DFT results

With HSE06@PBE, we obtain for an Al$_{4}$P$_{2}$AsSb(010) slab (space group Cm, No. 8) (10.1 Å film) a VBM depth below vacuum of 5.6 eV. With SCAN, we obtain for a KRbBrI(110) slab (space group P4/mmm, No. 123) (14.1 Å film) a VBM depth below vacuum of 6.1 eV. With PBE+U, we obtain for a TiHfSr$_{2}$O$_{6}$(100) slab (space group I4/m, No. 87) (5.6 Å film) a VBM depth below vacuum of 5.0 eV. Calculations on a BaTeO$_{3}$(001) slab (space group P2$_{1}$/m, No. 11) (20.3 Å film) with HSE06@PBE yield a VBM depth below vacuum of 6.0 eV.